Calculated properties

## amorphous In-Ga-Zn oxide (In:Ga:Zn = 3:2:1), In atom (bonded to 6 O; 3.77 Å from the defect) at interstitial H (charge +1; as a hydroxyl; nearest metals Ga at 2.4 Å, In at 2.6 Å, Ga at 2.7 Å, Ga at 2.7 Å and In at 3.2 Å)
r²SCAN results
remark: not checked against measurements; a learned potential made the glass; without the cell's charged background, about 0.2 eV higher per unit of positive charge; with the core hole its sign may differ
initial-state In 1s binding-energy shift (relative to its element's mean in the defect-free film): 0.53 eV
initial-state In 1s binding-energy shift (relative to the same atom without the defect): 0.13 eV

## a-In–Ga–Zn–O with cation ratio In:Ga:Zn = 10:1:1, In atom (bonded to 5 O; 2.93 Å from the defect) at interstitial H (charge -1; as a hydroxyl; nearest metals Ga at 2.5 Å, In at 2.7 Å, In at 2.9 Å, In at 2.9 Å and In at 2.9 Å)
r²SCAN results
remark: not checked against measurements; a learned potential made the glass; metals trap two of the electrons, and in HSE06 such forms are almost never as stable as charge +1; without the cell's charged background, about 0.2 eV higher per unit of positive charge; with the core hole its sign may differ
initial-state In 1s binding-energy shift (relative to its element's mean in the defect-free film): -0.37 eV
initial-state In 1s binding-energy shift (relative to the same atom without the defect): 0.17 eV

## amorphous oxide of In and Ga in the atomic ratio 2:1, In atom (bonded to 5 O; 3.62 Å from the defect) at an O vacancy (charge +2; the missing O was bonded to 2 In and 2 Ga; nearest metals Ga at 2.3 Å, Ga at 2.3 Å, In at 2.4 Å, In at 2.4 Å and In at 3.6 Å)
r²SCAN results
remark: not checked against measurements; a learned potential made the glass; without the cell's charged background, about 0.2 eV higher per unit of positive charge; with the core hole its sign may differ
initial-state In 1s binding-energy shift (relative to its element's mean in the defect-free film): 0.17 eV
initial-state In 1s binding-energy shift (relative to the same atom without the defect): 0.22 eV

## a-In–Ga–Zn–O with cation ratio In:Ga:Zn = 5:1:3, In atom (bonded to 6 O; 3.32 Å from the defect) at interstitial H (charge -1; as H on metal; nearest metals Zn at 1.7 Å, In at 1.9 Å, Zn at 2.6 Å, In at 3.2 Å and In at 3.3 Å)
r²SCAN results
remark: not checked against measurements; a learned potential made the glass; usually not the lowest form at this charge; includes a lasting rearrangement of the glass; without the cell's charged background, about 0.2 eV higher per unit of positive charge; with the core hole its sign may differ
initial-state In 1s binding-energy shift (relative to its element's mean in the defect-free film): -0.31 eV
initial-state In 1s binding-energy shift (relative to the same atom without the defect): -0.23 eV

## glassy In2O3, In atom (bonded to 5 O; to 6 O without the defect; 2.56 Å from the defect) at an O vacancy holding one H (charge +1; as H on metal; the missing O was bonded to 4 In; nearest metals In at 2.3 Å, In at 2.4 Å, In at 2.5 Å, In at 2.6 Å and In at 3.5 Å)
r²SCAN results
remark: not checked against measurements; a learned potential made the glass; without the cell's charged background, about 0.2 eV higher per unit of positive charge; with the core hole its sign may differ
initial-state In 1s binding-energy shift (relative to its element's mean in the defect-free film): 0.15 eV
initial-state In 1s binding-energy shift (relative to the same atom without the defect): 0.39 eV

## amorphous oxide of In and Ga in the atomic ratio 3:1, In atom (bonded to 6 O; 3.56 Å from the defect) at interstitial H (charge -1; as a hydroxyl; nearest metals In at 2.4 Å, In at 2.6 Å, In at 2.8 Å, In at 2.8 Å and In at 3.5 Å)
r²SCAN results
remark: not checked against measurements; a learned potential made the glass; it may ionize in a larger cell; metals trap two of the electrons, and in HSE06 such forms are almost never as stable as charge +1; includes a lasting rearrangement of the glass; without the cell's charged background, about 0.2 eV higher per unit of positive charge; with the core hole its sign may differ
initial-state In 1s binding-energy shift (relative to its element's mean in the defect-free film): -0.26 eV
initial-state In 1s binding-energy shift (relative to the same atom without the defect): -0.14 eV

## amorphous oxide of In and Zn in the atomic ratio 2:1, In atom (with a share of the trapped electrons; neighbours O at 2.13, 2.18 and 2.23 Å; H at 2.41 Å; nearest metal Zn at 2.83 Å; 1.41 Å from the defect) at an O vacancy with one H 2.8 Å away (charge -1; as H on metal; the missing O was bonded to 3 In; the metals nearest to the vacant site are In at 1.4 Å, Zn at 2.0 Å, Zn at 2.4 Å, In at 2.5 Å and Zn at 3.2 Å)
r²SCAN results
remark: not checked against measurements; a learned potential made the glass; the structure isn't a minimum in HSE06; it may ionize in a larger cell; metals trap two of the electrons, and in HSE06 such forms are almost never as stable as charge +1; without the cell's charged background, about 0.2 eV higher per unit of positive charge; with the core hole its sign may differ
initial-state In 1s binding-energy shift (relative to its element's mean in the defect-free film): 0.53 eV
initial-state In 1s binding-energy shift (relative to the same atom without the defect): 0.62 eV